ilmenite-type CdSnO$_{3}$; r2SCAN meta-GGA; calculated largest E$_{g}$ near the Fermi energy 1.746 eV; calculated energy of the lowest unoccupied state relative to the highest occupied state 1.746 eV; vs expt.: band gap = 3.07 eV (ilmenite)
Au$_{7}$Ag$_{5}$ [C2/m], neutral point defect V$_\text{Ag}$ (next to 4 Ag and 8 Au), supercell size: 36 atoms, chemical potential limit: Au-rich; r²SCAN+SOC (remark: doubtful: it includes the strain energy of another functional's geometry); energy of formation 0.66 eV